At the PBEsol+DMFT level, trigonal Zr2NbC2N in P-3m1 shows a largest lasting moment of a d shell in the paramagnet of 0.041 μB, a largest instantaneous moment of a d shell of 1.659 μB and a mass enhancement of the quasiparticles of 1.027.

At the PBEsol+DMFT level, tetragonal Fe5Li in P4/mmm shows a largest lasting moment of a d shell in the paramagnet of 2.043 μB and a largest instantaneous moment of a d shell of 2.492 μB.

At the PBEsol+DMFT level, tetragonal La4Ni2Zn2BC in I4/mmm shows a largest lasting moment of a d shell in the paramagnet of 0.061 μB, a largest instantaneous moment of a d shell of 1.082 μB and a mass enhancement of the quasiparticles of 1.072.

At the PBEsol+DMFT level, VSnS2Se2 in P-3m1 (+2% biaxial strain in the (0001) plane) shows a largest lasting moment of a d shell in the paramagnet of 1.091 μB, a largest instantaneous moment of a d shell of 2.027 μB and a mass enhancement of the quasiparticles of 2.026.

At the PBEsol+DMFT level, trigonal La2Pd3NiAl2 in P3m1 shows a largest lasting moment of a d shell in the paramagnet of 0.062 μB, a largest instantaneous moment of a d shell of 0.994 μB and a mass enhancement of the quasiparticles of 1.066.

According to PBEsol+DMFT, monoclinic Sr2MnHgO2Se2 in Cm has a largest lasting moment of a d shell in the paramagnet of 4.779 μB and a largest instantaneous moment of a d shell of 4.803 μB.

At the PBEsol+DMFT level, ZrMo3C4 in I4/mmm shows a largest lasting moment of a d shell in the paramagnet of 0.130 μB, a largest instantaneous moment of a d shell of 1.742 μB and a mass enhancement of the quasiparticles of 1.102.

At the PBEsol+DMFT level, tetragonal VGeP in P4/nmm shows a largest lasting moment of a d shell in the paramagnet of 0.138 μB, a largest instantaneous moment of a d shell of 1.821 μB and a mass enhancement of the quasiparticles of 1.212.

At the PBEsol+DMFT level, Heusler MnRh2Ge shows a largest lasting moment of a d shell in the paramagnet of 3.894 μB and a largest instantaneous moment of a d shell of 3.999 μB.

According to PBEsol+DMFT, orthorhombic CoPdAgIn in Pmmm has a largest lasting moment of a d shell in the paramagnet of 1.639 μB, a largest instantaneous moment of a d shell of 1.858 μB and a mass enhancement of the quasiparticles of 7.453.

According to PBEsol+DMFT, Pt8Pd2ZnHg in I4/mmm has a largest lasting moment of a d shell in the paramagnet of 0.115 μB, a largest instantaneous moment of a d shell of 0.780 μB and a mass enhancement of the quasiparticles of 1.044.

At the PBEsol+DMFT level, tetragonal TiNi2P2 in I4/mmm shows a largest lasting moment of a d shell in the paramagnet of 0.159 μB, a largest instantaneous moment of a d shell of 1.650 μB and a mass enhancement of the quasiparticles of 1.201.